{"compound": "AlTi3C", "space_group": "Cmcm, No. 63", "system": "neutral interstitial Al (Al_i), supercell size: 30 atoms, reference: pure elements", "method": "LDA", "remark": "doubtful: it includes the strain energy of another functional's geometry", "E_form [eV]": 2.08}